Computed values

With r2SCANh, we obtain for tetragonal Mg15Hf16OsN32 (P-4m2, No. 115) a formation energy of -1.65 eV per atom.
With r2SCAN, we obtain for trigonal Ce2ZrO6 (P-3m1, No. 164) a formation energy of -3.68 eV per atom.
With r2SCAN+rVV10, we obtain for tetragonal CdIn2SiP4 (I-42m, No. 121) a formation energy of -0.31 eV per atom.
With r2SCAN, we obtain for monoclinic NaAg3Ru2(SO4)6 (C2/m, No. 12) a formation energy of -1.23 eV per atom.
Calculations on monoclinic InAlS3 (Cc, No. 9) with HSE06 yield a formation energy of -0.92 eV per atom.
With r2SCAN, we obtain for Li2ZrO3 (C2/c) a formation energy of -2.92 eV per atom.
With r2SCAN, we obtain for hexagonal LaCo2Al3 (P6/mmm, No. 191) a formation energy of -0.36 eV per atom.
With r2SCAN, we obtain for tetragonal CuAlSiSe4 (I-4, No. 82) a formation energy of -0.65 eV per atom.
Calculations on tetragonal In4SnBi2Te (P-42m, No. 111) with r2SCAN+rVV10 yield a formation energy of -0.11 eV per atom.
Calculations on trigonal Lu2YC (P-3m1, No. 164) with r2SCAN+D4 yield a formation energy of -0.35 eV per atom.
Calculations on rhombohedral Cs11Be3Ge4F13 (R3, No. 146) with r2SCAN yield a formation energy of -2.46 eV per atom.
Calculations on monoclinic BeGaB3O7 (P21/m, No. 11) with HSE06 yield a formation energy of -2.42 eV per atom.
Calculations on monoclinic K5Pb3AuI12 (Pm, No. 6) with r2SCAN yield a formation energy of -1.12 eV per atom.
With HSEsol, we obtain for tetragonal Y2ThSiON4 (I4/mcm, No. 140) a formation energy of -2.17 eV per atom.
With r2SCAN+rVV10, we obtain for monoclinic Ga12SbP11 (Cm, No. 8) a formation energy of -0.46 eV per atom.
Calculations on monoclinic Al8C3N4 (Cm, No. 8) with r2SCAN yield a formation energy of -0.92 eV per atom.
With r2SCAN+rVV10, we obtain for tetragonal Cu2MgTiTe4 (P-42m, No. 111) a formation energy of -0.46 eV per atom.
With HSE06+D3, we obtain for orthorhombic GaTeCl (Pca21, No. 29) a formation energy of -0.81 eV per atom.
With r2SCAN+rVV10, we obtain for InCrNbO7 (P-3) a formation energy of -2.15 eV per atom.
Calculations on MoP2 (Pnma) with r2SCAN yield a formation energy of -0.39 eV per atom.
With r2SCAN+rVV10, we obtain for orthorhombic elemental silver (Immm, No. 71) a formation energy of 0.06 eV per atom.
Calculations on tetragonal NaY4GaS4 (I4/m, No. 87) with PBEsol yield a formation energy of -1.62 eV per atom.
With r2SCAN+D4, we obtain for rhombohedral SbSe (R-3m, No. 166) a formation energy of -0.13 eV per atom.
With r2SCAN, we obtain for orthorhombic CsHf2N3 (Cmc21, No. 36) a formation energy of -1.43 eV per atom.
With r2SCAN, we obtain for monoclinic ordered Ba2.5Sr0.5MgSi2O8 (C2, No. 5) a formation energy of -3.21 eV per atom.
Calculations on rhombohedral ordered Mg0.5Zn0.5Te0.5Se0.5 (R3m, No. 160) with HSE06 yield a formation energy of -1.01 eV per atom.
Calculations on monoclinic magnesium dimolybdate (P21/c, No. 14) with r2SCAN yield a formation energy of -2.32 eV per atom.
With r2SCAN+rVV10, we obtain for trigonal Ga2AlSe2S2 (P-3m1, No. 164) a formation energy of -0.87 eV per atom.
Calculations on monoclinic PbBi15Mg8Te32 (Cm, No. 8) with r2SCAN+rVV10 yield a formation energy of -0.47 eV per atom.
Calculations on SrMnTeO6 (P312) with r2SCAN yield a formation energy of -2.05 eV per atom.
Calculations on rhombohedral Ti4Au4C3 (R-3m, No. 166) with r2SCAN yield a formation energy of -0.67 eV per atom.
With r2SCAN, we obtain for orthorhombic MnNi5 (Cmmm, No. 65) a formation energy of -0.13 eV per atom.